Calculated properties

## gas-phase reaction CH3NHCH2CH2N(CH3)CH3 → CH3N(CH3)CHCH2 + CH3NH2
ωB97M(2)//PBE0-D3(BJ) results
remark: not checked against measurements
enthalpy of reaction at 298 K: 44.3 kJ mol⁻¹

## (101)-oriented α-cristobalite SiO2 with surface concentrations of 2.4 × 10¹⁴ OSi(CH3)3/cm² and 2.4 × 10¹⁴ OH/cm², C atom (in C4F6; bonded to 2 F and C, and to C of the surface) of reacted hexafluorobutadiene (turned into C5H3F6 (with CH3 from the slab, on Si)), θ = 0.61 nm⁻²
HSE06 ΔSCF on r²SCAN+rVV10 geometries results
remark: not checked against measurements; one of several forms of this termination; other products may be lower
C 1s BE shift (reference: C attached to C and 2 F in C4F6 vapor): -1.62 eV

## the reaction Ti(N(CH3)2)2(NH2)Cl* → Ti(N(CH3)2)2(NH2)* + Cl* on N/Ti-terminated TiN(100)
harmonic transition-state theory on optB88-vdW//rev-vdW-DF2 results
remark: the same calculation in rev-vdW-DF2 missed its lab check on barriers; a lower minimum than the products' lies just after the saddle
lg(k_rev/s⁻¹) at 300 °C, site-normalised, unit coverages: 12.4

## N2 bound to the Si-terminated (210) face of TiSi (unit cell with b < c < a)
detailed balance with unit sticking on r²SCAN+rVV10//rev-vdW-DF2 results
remark: the same calculation in rev-vdW-DF2 missed its lab check on binding energies
common logarithm of the desorption rate coefficient k_des in s⁻¹ at 200 °C: 8.3
common logarithm of the desorption rate coefficient k_des in s⁻¹ at 300 °C: 9.4
common logarithm of the desorption rate coefficient k_des in s⁻¹ at 400 °C: 10.2

## a-HfO2 with an OH site density of 6.7 sites/nm², reaction O-H* + Hf(NMe2)4 → O-Hf(NMe2)3* + HNMe2 (Hf(NMe2)4 = tetrakis(dimethylamido)hafnium) at a full inhibitor layer of pivalic acid (bound by tBuCOOH + OH* → C5H9O2* + H2O; 3.3 per nm²), 1.19 nm² periodic slab, gas held at 10 Pa
transition-state theory on optB88-vdW//r²SCAN+rVV10 results
remark: not checked against measurements; a surface atom is drawn up, over an unknown barrier; an unconfirmed saddle; one patch of a glass that a learned potential made; with estimated vibrations
Arrhenius activation energy E_a with the adsorbed state as initial state, T = 250 °C: 2.38 eV
base-10 logarithm of the unimolecular rate constant from the adsorbed state in s⁻¹ at 250 °C: -13.0
lg(k_rev/s⁻¹), T = 250 °C: 7.2
log10 γ (γ = reaction probability per collision) at 250 °C: -24.9

## non-crystalline InGaZnO4 formed by cooling at 270 kelvin per picosecond, O atom (neighbours Ga at 1.84 Å (which has 4 O), Zn at 1.94 Å (4 O), In at 2.06 Å (3 O); 2.83 Å from the defect) at an O vacancy holding one H (charge 0; as H on metal; the missing O was bonded to 2 In and 2 Zn; nearest metals Zn at 1.9 Å, In at 2.0 Å, In at 2.5 Å, Zn at 2.8 Å and In at 3.5 Å)
HSE06 on r²SCAN geometries results
remark: a learned potential made the glass; this form is never the stable one in HSE06
s-like net spin within the atom's PAW radius: 0.006 electrons
l = 1 projected spin population in the atom's PAW augmentation sphere: 0.066 electrons

## thermal ALD of Co on Co(0001) from CoCl2, then O2, then H2, doses: 10 Pa for 2 s then 100 Pa for 10 s then 100 Pa for 10 s, with 5 s purges
a mean-field microkinetic model on rev-vdW-DF2 (worse than guessing on published processes) results
remark: this model missed its lab check; growth may be false or begin too cold, as the functionals may put it too far downhill; may miss an oxide, with no Hubbard U; the precursor would condense; the film may be impure; by-products leave only because the model's crowding weakens their binding
T_max of the ALD window (temperature scan from 50 to 400 °C): 325 °C

## BCC W(110)/BCC W(110) contact with a cubic (B1) TiN(001) interlayer 2 atomic layers thick, bottom/middle/top, surface cell ratio 15:12:15, ε_max = 2.2%, in-plane rotation of close-packed rows between adjacent crystals 8° (lower interface), 8° (upper interface)
RPBE results
remark: the same calculation in r2SCAN missed its lab check; an idealized interface
interface work of adhesion, TiN/top W: 1.63 J/m2

## Cl_O in amorphous In-Ga-Zn-O (In:Ga:Zn = 1:3:2), charge +1, as a chloride ion, with Cl bonded to Ga at 2.20 Å, Zn at 2.55 Å, Ga at 2.63 Å, Zn at 2.83 Å
DFT (r2SCAN) results
remark: a learned potential made the glass; a lower form of another sort isn't counted
highest harmonic LVM wavenumber of the defect in a rigid host: 328 cm⁻¹
Bader charge q_Bader of that Cl: -0.64 e

## adsorbed BH3 on bare W(110), adsorbed as the whole molecule, 0.88 per square nanometre
r²SCAN+rVV10 results
shortest adsorbate–surface B–W distance: 2.27 angstrom
shortest adsorbate–surface H–W distance: 1.95 angstrom
largest B-H bond length change upon adsorption: 0.105 angstrom

## amorphous InGaZnO_x (In/Ga/Zn molar ratio 1/1/4), Ga atom (bonded to 4 O; 2.56 Å from the defect) at an O vacancy holding one H (charge +1; as H on metal; the missing O was bonded to 1 In, 1 Ga and 1 Zn; nearest metals In at 1.8 Å, Zn at 2.5 Å, Ga at 2.6 Å, In at 3.2 Å and Zn at 3.4 Å)
DFT (r2SCAN) results
remark: such values missed their lab check; a learned potential made the glass
⁷¹Ga NMR quadrupolar coupling parameter C_Q: -22.3 MHz
quadrupolar asymmetry parameter η_Q: 0.72

## wurtzite AlN with Mg on 8.33% of the cation sites and Zr on 8.33% of the cation sites, (0001) film at -1% biaxial strain, one quasi-random Al40Mg4Zr4N48 cell
DFT (LDA) results
remark: the same calculation in r2SCAN+rVV10 missed its lab check
electromechanical coupling coefficient k_t²: 9.7 %

## the aqueous oxidation of the Si-C bond of Si(OSiH3)3-CH3 (a cluster model of a low-k organosilicate) by H2O2, 3 further explicit waters, etchant at 1 mol/L, multistep oxidation
LC-ωPBE-D3(BJ)/SMD//B3LYP-D4 results
remark: this method missed its lab check
Gibbs free energy of activation ΔG‡ at 25 °C for the greatest climb from the reactants or any previously reached minimum: 203.4 kJ mol⁻¹
log10(k_Eyring/s⁻¹) per bond at 25 °C with 1 mol/L etchant: -22.8

## gas-phase dissociation ZnCl(NMe2) → Zn(NMe2) + Cl
PBE0-D3(BJ)//ωB97X-D3(BJ) results
remark: not checked against measurements
BDE at 0 K: 4.53 eV

## amorphous Ga2O3, O atom (bonded to 3 Ga; 3.15 Å from the defect) at an O vacancy (charge 0; the missing O was bonded to 3 Ga; nearest metals Ga at 1.1 Å, Ga at 1.7 Å, Ga at 2.6 Å, Ga at 3.1 Å and Ga at 3.5 Å)
DFT (r2SCAN) results
remark: such values missed their lab check; a learned potential made the glass
NQCC C_Q for ¹⁷O: 6.15 MHz
quadrupolar asymmetry parameter η_Q: 0.42

## amorphous Si3N4 with 4.3 NH2 and 4.3 NH per nm², dicarbonyl(cyclopentadienyl)(ethyl)ruthenium adsorbed on a full inhibitor layer of acetic acid (bound by AcOH + NH2* → C2H3O2* + NH3; 4.3 per nm²), less one molecule per cell,, 1.16 nm² cell
rev-vdW-DF2//r²SCAN+rVV10 results
remark: not checked against measurements; one patch of a glass that a learned potential made; the slab has a lower form
molecular adsorption energy (negative if bound): -0.72 eV

## an O vacancy near the interface of amorphous HfO2 on amorphous In3GaZn2O8, 6.3 Å into the amorphous In3GaZn2O8 from interface 2, total charge 0, reaction: the O vacancy + H2 → 2 H on its cations
hybrid DFT (HSE06) results
remark: one path at one site in one model; may include a change elsewhere in the stack; not checked against measurements
initial-state energy on the reaction path, measured from the bare neutral site and isolated H2: 0.45 eV
energy at the top of the minimum-energy path relative to the unreacted neutral site and isolated H2: 1.17 eV
FS energy referenced to the separated reactants, neutral site and gas-phase H2: 0.09 eV

## dissociation of cyclo[CH2CH2CH2CH2CH2CH2]* into cyclo[CH2CH2CH2CH2CH2CH]* and H* on the Si-terminated (112) surface of tetragonal MoSi2
optB88-vdW//rev-vdW-DF2 results
remark: the same calculation in rev-vdW-DF2 missed its lab check
barrier height from the adsorbed reactant to the transition state: 1.47 eV
saddle-point energy with respect to the gaseous reactant: 0.91 eV

## amorphous InGaZnO_x (In/Ga/Zn molar ratio 5/1/6), O atom (bonded to 1 In and 2 Ga at 1.85 to 2.17 Å), melt-quench model no. 2, without defects
r²SCAN with semicore states results
remark: such values missed their lab check; a learned potential made the glass
NQCC C_Q for ¹⁷O: 3.56 MHz

## amorphous InGaZnO_x (In/Ga/Zn molar ratio 1/3/6), H on metal at an O vacancy holding two H (charge +2)
DFT (r2SCAN) results
remark: such values missed their lab check, which had only other elements; a learned potential made the glass; some sites aren't minima in HSE06; some sites include a lasting rearrangement of the glass
arithmetic mean of the ²H C_Q magnitudes at 4 sites: 0.063 MHz
lower end of the range of ²H C_Q magnitudes at 4 sites: 0.037 MHz
max abs(C_Q) for ²H over 4 sites: 0.079 MHz
site-to-site variation in the absolute ²H quadrupole coupling constant C_Q (1σ, 4 sites): 0.018 MHz

## polar orthorhombic (Pca21) ZrO2 with Co on 6.25% of the cation sites and compensating vacancies on 3.12% of the O sites, stress-free, one quasi-random Zr30Co2O62 cell
DFT-PBEsol results
mean static dielectric constant at fixed strain: 26.3
static k value along the long a-axis at fixed strain: 22.3
constant-strain static dielectric constant, b-axis component: 27.7
static dielectric tensor component ε_33 at fixed strain, with 3 along the polar axis c: 28.8

## aqueous equilibrium [Zr(H2O)8]⁴⁺ + Cl⁻ ⇌ [ZrCl(H2O)7]³⁺ + H2O
r²SCAN-D4/SMD//B3LYP-D4 with 12 explicit outer waters results
remark: the same calculation in ωB97M-V/SMD missed its lab check; the method's mean absolute error on like measurements is 1.9 log units
log10 K_assoc at T = 25 °C: 0.4

## dissociation of adsorbed CH3CHCHCH2 into adsorbed CH2CHCHCH2 and H on Ru(0001)
rev-vdW-DF2 results
C-H bond length in the transition state (breaking bond): 1.47 angstrom
rigid-slab imaginary frequency at the first-order saddle point, given as a positive number: 853 cm⁻¹
net charge on the adsorbate at the saddle point (Bader partitioning): -0.41 e
zero-point energy contribution to the forward activation barrier: -0.16 eV

## amorphous Al2O3 with 7.2 OH per nm², reaction Ru(tmm)(CO)3 → Ru(tmm)(CO)2* + CO (Ru(tmm)(CO)3 = tricarbonyl(trimethylenemethane)ruthenium), 1.11 nm² cell
r²SCAN+rVV10 results
remark: one patch of a glass that a learned potential made; the slab has a lower form
q_B(reacting O, TS) from Bader charge analysis: -1.42 e
q_B(reacting Ru, TS) from Bader charge analysis: 0.91 e
q_B(reacting C, TS) from Bader charge analysis: 1.08 e

## bare Mo(110), reaction CHO2* → H* + CO2 at a full inhibitor layer of HCOOH (bound by HCOOH → CHO2* + ½ H2; 7.2 per nm²), 1.54 nm² cell
r²SCAN+rVV10 results
remark: this method missed its lab check on layers' densities and losses
reaction energy before product desorption: 0.63 eV
overall reaction energy to the desorbed, non-interacting products: 2.00 eV
energy of desorption of the volatile product: 1.36 eV

## interstitial H near the interfaces of ZrO2 on an interfacial SiO2 layer on Si(001), 1.0 Å into the Si from interface 1, the upper (001) face of Si against SiO2, bonded to 2 Si at charge +1, bonded to 1 Zr at charge -1, Fermi level at the VBM of Si, against H2 molecules
HISS results
remark: one site in one model; a lower state of another sort isn't counted; not checked against measurements
defect formation energy in charge state 0: 1.67 eV

## alpha-SnO in P4/nmm, Ta on Sn's site
DD-RSH-CAM results
remark: a further charge may be stable; a charge may not be stable; this method missed its lab check
highest stable charge state: 2 e

## NbGa3 in I4/mmm, r2SCAN structure
DFT (r2SCAN) results
Sharvin conductance per unit area through the (001) plane: 0.147 ×10¹⁵ S/m²
Sharvin conductance per unit area through the (100) plane: 0.127 ×10¹⁵ S/m²
Sharvin conductance per unit area through the (110) plane: 0.126 ×10¹⁵ S/m²
Sharvin conductance per unit area through the (101) plane: 0.136 ×10¹⁵ S/m²
Sharvin conductance per unit area through the (111) plane: 0.131 ×10¹⁵ S/m²

## bimolecular gas-phase exchange MoF6 + TiCl4 → MoClF5 + TiCl3F
r²SCAN-D4//ωB97X-D3(BJ) results
remark: not checked against measurements
ΔH_rxn at 298 K: 3.1 kJ mol⁻¹

## sinoite (Si2N2O), H_i–P_Si complex, charge +1, spin 1/2, about C1 symmetry, nucleus: N with 3 Si at 1.71 to 1.74 Å, 2.54 Å from the atom with the most spin
hybrid DFT (HSE06) results
remark: this charge is never the stable one
local p-channel spin population (PAW-sphere projection): 0.022 electrons

## alpha-GaN, Ba_Ga, -1 charge state, 1 × 10²⁰ defects per cm³, excluding scattering by free carriers, isotropic average
PBEsol (partly with r²SCAN force constants) + T-matrix and Boltzmann transport results
remark: the same calculation in r2SCAN missed its lab check on dopants that give free carriers; the defect's scattering is probably a little low; from a small supercell, whose images affect the defect strongly
phonon heat conductivity at a temperature of 200 K: 103 W/mK
phonon heat conductivity at a temperature of 400 K: 64.2 W/mK
phonon heat conductivity at a temperature of 600 K: 48.5 W/mK

## a free-standing (001) film of 6 cation layers cut from polar orthorhombic (Pca21) HfO2, polar axis c, 1×2 cell, with 2 × (OH⁻ added on the positive face and H⁺ added on the negative face), doped with 1 Al for Hf and 1 F for O per 52 Å² cell, dopants in the outermost cation layer at the polarization's positive face
PBEsol on r²SCAN+rVV10 geometries results
remark: not checked against measurements; sensitive to the arrangement of H
vacuum-level step change ΔΔE_vac (doped minus undoped, positive minus negative side of the polarisation): -0.09 eV